Within PBEsol on HSE06 geometries, a substitutional vanadium impurity at the Zr site in m-O₂Zr (charge -2, spin 3/2, about C1 symmetry, nucleus: Zr with 7 O at 2.03 to 2.28 Å, 3.14 Å from the atom with the most spin) (remark: hardly checked against measurements for such a metal; the isotropic part lacks core polarization) is found to have a Zr-91 spin-dipolar hyperfine constant A_dip (A∥ = A_iso + 2A_dip) of -0.23 MHz. Within HSE06, a substitutional N impurity at the O site neighboring a substitutional Al impurity at the Hf site in HfO₄Zr in Pc (polar orthorhombic phase, Hf and Zr in alternate (001) planes, charge -1, spin 1/2, on the O site with 2 Hf and 1 Zr at a mean 2.11 Å, about C1 symmetry, nucleus: Zr with 6 O at 2.01 to 2.34 Å and 1 N at 2.25 Å, 2.25 Å from the atom with the most spin) (remark: this charge is never the stable one; the isotropic part lacks core polarization) is found to have a Zr-91 spin-dipolar hyperfine constant A_dip (A∥ = A_iso + 2A_dip) of -0.97 MHz.